Cu2HgSiS2Te2 in Fmm2
functional: r2SCAN50
calculated band gap: 3.09 eV

(1 0 0) Ca2CuO3 surface in Immm, 4.8-Å-thick slab
functional: LDA
work function: 3.55 eV

ordered Hf0.75Ti0.25P, (11-20)-oriented film, ~7 Å thick, outermost P replaced by Sb
functional: r2SCAN
density of states within about 0.2 eV of the Fermi level: 0.603 states/eV per atom

MnPd4 in I4/m, (001) surface, 5.9 Å film
functional: r2SCAN
remark: not the ground state
work function: 4.77 eV

Zr6GaBi2 in P-62m, neutral bismuth vacancy defect, 27 atoms per supercell
functional: N12
density of states within about 0.4 eV of the Fermi level: 0.744 states/eV per atom

V2WSi6 in C222, neutral W-on-V antisite, 36-atom cell, from the pure elements
functional: vdW-DF2
remark: doubtful: it includes the strain energy of another functional's geometry
formation energy: 0.82 eV

SnPt2Se6 in P-31m, sheet, 1 layer
functional: HSE06+D3
cleavage energy: 0.24 J/m²

(11-20) SrLaAsS surface in R3m, 6.5-Å-thick slab
functional: HSE06
surface energy: 1.04 J/m²

ordered Sc0.5Al0.25In0.25N in Pm
functional: PET-OMAD-S (machine-learned potential)
formation energy: -1.21 eV per atom

Sc8ZrN6 in R-3, neutral scandium vacancy defect (6-fold site), 30-atom cell, μi = μi(pure element)
functional: HSE06
remark: doubtful: it includes the strain energy of another functional's geometry
formation energy: 4.04 eV

Ti2TaAlC2 in P-3m1
functional: HSE06
density of states within about 0.4 eV of the Fermi level: 0.260 states/eV per atom

NaMg2AlSeS3 in Cm
functional: PBEsol
bulk modulus: 43 GPa

(1 0 0) VCoNi2Si5 surface in Imm2, 7.6-Å-thick slab
functional: PBEsol
density of states within about 0.2 eV of the Fermi level: 0.382 states/eV per atom

CoSn4 in P4/nbm
functional: PBEsol
calculated band gap: 0.00 eV

(1 0 0) Ta3Mo5 surface in I4mm, 4.5-Å-thick slab
functional: r2SCAN
mean distance to the nearest neighbour: 2.572 Å
distance between the film's outermost nuclei: 2.411 Å
shortest distance between two atoms: 2.533 Å

Y2OBr2 in C2/m, 2D slab, thickness of 2 layers
functional: r2SCAN
electron affinity: 4.21 eV